Calculated properties

We ran kinetic Monte Carlo on the mean of r²SCAN and BEEF-vdW on O/Pd(1 ML)/Au(111) (300 L O2 dosed at 600 K) and found that its oxygen coverage is 0.23 ML.
When oxygen on Ru(0001), after 13 L of O2 at 600 K is calculated with kinetic Monte Carlo on the mean of r²SCAN and BEEF-vdW, the oxygen coverage is 0.50 ML.
When O-covered Zr(0001) prepared by dosing 30 L of O2 at 300 K is calculated with kinetic Monte Carlo on PET-MAD (a learned potential), the oxygen coverage is 0.91 ML.
We ran kinetic Monte Carlo on PET-MAD (a learned potential) on oxygen on a monolayer of Pt on Ru(0001), after 100 L of O2 at 300 K and found that its oxygen coverage is 0.48 ML.
When O/Pt(1 ML)/Ir(111) (3 L O2 dosed at 350 K) is calculated with kinetic Monte Carlo on the mean of r²SCAN and BEEF-vdW, the oxygen coverage is 0.00 ML.
When O-covered Ag(111) prepared by dosing 1000 L of O2 at 250 K is calculated with kinetic Monte Carlo on BEEF-vdW (Quantum ESPRESSO), the oxygen coverage is 0.00 ML.
We ran kinetic Monte Carlo on PET-MAD (a learned potential) on oxygen on Os(0001), after 100 L of O2 at 300 K and found that its oxygen coverage is 0.92 ML.
When oxygen on a monolayer of Pd on Ru(0001), after 1 L of O2 at 450 K is calculated with kinetic Monte Carlo on r²SCAN (VASP), the oxygen coverage is 0.00 ML.
When O-covered Ti(0001) prepared by dosing 10 L of O2 at 450 K is calculated with kinetic Monte Carlo on r²SCAN (VASP), the oxygen coverage is 0.24 ML.
When O-covered W(110) prepared by dosing 30 L of O2 at 200 K is calculated with kinetic Monte Carlo on r²SCAN (VASP), the oxygen coverage is 0.59 ML.